Simulation summary

When a zinc-on-iron substitution (Zn_{Fe}) (next to 6 Al and 2 Ga) in ordered FeGa0.25Al0.75 (Pmmm) (25% Zn) is calculated with DFT-LDA, the mean density of states in a window of roughly ±0.4 eV centred on E_F is 0.889 states/eV per atom, the net magnetic moment of the simulation cell (spin only) is 0.000 μB and the largest local spin magnetic moment μ_spin is 0.000 μB.
We ran DFT (PBEsol) on a neutral boron interstitial (B_{i}) in Sc3AlO (Pm-3m) (40-atom cell) and found that its mean density of states in a window of roughly ±0.4 eV centred on E_F is 0.596 states/eV per atom.
When Al2Ga2Se3S2 (Cm) is calculated with DFT (PBEsol), the mean density of states in a window of roughly ±0.4 eV centred on E_F is 0.208 states/eV per atom and the formation energy referenced to the C2/m phases of Al4Se3S2 and Ga4Se3S2 is -32.89 meV/atom.
We ran r2SCAN meta-GGA on a hafnium-on-tantalum substitution (Hf_{Ta}) (site 3 of 3) in TiTaC2 (P4mm) (1 in 12) and found that its mean density of states in a window of roughly ±0.4 eV centred on E_F is 0.267 states/eV per atom.
We ran DFT (PBEsol) on a silicon-on-germanium substitution (Si_{Ge}) in La3In4Ge (I4/mcm) (1 in 4) and found that its mean density of states in a window of roughly ±0.4 eV centred on E_F is 0.641 states/eV per atom.
We ran r2SCAN meta-GGA on La6Bi2AsTe3 (P-1) and found that its mean density of states in a window of roughly ±0.4 eV centred on E_F is 0.449 states/eV per atom.
When VRu2Ga (P42/mmc) is calculated with optB88-vdW, the mean density of states in a window of roughly ±0.4 eV centred on E_F is 0.498 states/eV per atom.
When a neutral Cl-on-Br antisite in Cs2RuCl2Br4 (I4/mmm) (36-atom cell) is calculated with DFT (PBEsol), the mean density of states in a window of roughly ±0.4 eV centred on E_F is 0.464 states/eV per atom, the spin polarization ratio near the Fermi energy is -86.85 %, the net magnetic moment of the simulation cell (spin only) is 8 μB and the largest local spin magnetic moment μ_spin is 1.301 μB.
We ran r2SCAN meta-GGA on a sodium-on-niobium substitution (Na_{Nb}) in cubic BaNbO3 (1 in 8) (remark: doubtful) and found that its mean density of states in a window of roughly ±0.4 eV centred on E_F is 0.186 states/eV per atom.
We ran rev-vdW-DF2 on a cadmium-on-magnesium substitution (Cd_{Mg}) (next to 4 Ir and 10 Mg) in Mg6Ir2Ag (P-3m1) (1 in 24) and found that its mean density of states in a window of roughly ±0.4 eV centred on E_F is 0.382 states/eV per atom.
We ran OFR2 on Mg3RhPt2 (P-3m1) and found that its mean density of states in a window of roughly ±0.4 eV centred on E_F is 0.247 states/eV per atom.
We ran r2SCAN meta-GGA on a neutral lanthanum vacancy defect (Vac_{La}) (site 3 of 5) in La14YAl (P4/mmm) (32-atom cell) and found that its mean density of states in a window of roughly ±0.4 eV centred on E_F is 1.488 states/eV per atom.
We ran DFT (PBEsol) on a silicon-on-nitrogen substitution (Si_{N}) in K2N2F (P-1) (1 in 14) and found that its mean density of states in a window of roughly ±0.4 eV centred on E_F is 0.368 states/eV per atom.
When an iron-on-aluminum substitution (Fe_{Al}) (site 3 of 3) in Co5NiAl6 (P2/m) (1 in 18) is calculated with DFT (PBEsol), the mean density of states in a window of roughly ±0.4 eV centred on E_F is 0.545 states/eV per atom, the spin polarization ratio near the Fermi energy is 2.15 %, the net magnetic moment of the simulation cell (spin only) is 5.718 μB and the largest local spin magnetic moment μ_spin is 2.760 μB.
When a nitrogen-on-boron substitution (N_{B}) (5-fold site) in Sr3Rh8B6 (Fmmm) (1 in 12) is calculated with DFT (PBEsol), the mean density of states in a window of roughly ±0.4 eV centred on E_F is 0.271 states/eV per atom.
When a neutral zirconium vacancy defect (Vac_{Zr}) (site 2 of 2) in Zr3Pd12In (P4/mmm) (32-atom cell) is calculated with optB88-vdW, the mean density of states in a window of roughly ±0.4 eV centred on E_F is 0.547 states/eV per atom.
When VMoMn4 (F-43m) is calculated with HSE06 hybrid DFT, the mean density of states in a window of roughly ±0.4 eV centred on E_F is 0.772 states/eV per atom.
When an antimony-on-iridium substitution (Sb_{Ir}) (next to 3 Ir and 7 Si) in Ir4Si5 (P21/m) (1 in 16) is calculated with MS-B86bl, the mean density of states in a window of roughly ±0.4 eV centred on E_F is 0.201 states/eV per atom.
When a neutral Ir vacancy in Ba2IrCu (R3m) (28-atom cell) is calculated with DFT (PBEsol), the mean density of states in a window of roughly ±0.4 eV centred on E_F is 0.714 states/eV per atom.
We ran DFT (PBEsol) on tetragonal rutile vanadium(IV) oxide and found that its mean density of states in a window of roughly ±0.4 eV centred on E_F is 0.540 states/eV per atom, its spin polarization ratio near the Fermi energy is 70.07 % and its largest local spin magnetic moment μ_spin is 0.858 μB.
When Pt4Zn3Al (Fmmm) is calculated with DFT (PBEsol), the mean density of states in a window of roughly ±0.4 eV centred on E_F is 0.224 states/eV per atom.
When Ti2W5C3N4 (P3m1) is calculated with DFT (PBEsol), the mean density of states in a window of roughly ±0.4 eV centred on E_F is 0.374 states/eV per atom, the Voigt–Reuss–Hill shear modulus is 222.0 GPa, the Young's modulus (Voigt–Reuss–Hill average) is 550.8 GPa, the C11 is 649.9 GPa, the C12 is 213.0 GPa and the C13 is 167.8 GPa.
We ran DFT-LDA on a neutral hydrogen interstitial (H_{i}) in Ca3Ga5 (P21/m) (32-atom cell) and found that its mean density of states in a window of roughly ±0.4 eV centred on E_F is 0.341 states/eV per atom.
When a neutral boron interstitial (B_{i}) in FePd3 (P63/mmc) (24-atom cell) is calculated with r²SCAN+rVV10, the mean density of states in a window of roughly ±0.4 eV centred on E_F is 0.618 states/eV per atom, the spin polarization ratio near the Fermi energy is -54.32 %, the net magnetic moment of the simulation cell (spin only) is 25.75 μB and the largest local spin magnetic moment μ_spin is 3.586 μB.